DFT results

Cs₄Mn₃InCl₁₂ (Im3̄m) was studied in r2SCAN+U+rVV10, where its Bader partial charge averaged over Cs sites equals 0.87 e, its Bader partial charge averaged over Mn sites equals 1.46 e, its Bader partial charge averaged over In sites equals 1.29 e and its Bader partial charge averaged over Cl sites equals -0.76 e.

Within r2SCAN+rVV10, NH₄C₂HO₄ (P2₁/c) is found to have a Bader partial charge averaged over C sites of 1.74 e, a Bader partial charge averaged over H sites of 0.54 e, a Bader partial charge averaged over O sites of -1.25 e and a Bader partial charge averaged over N sites of -1.18 e.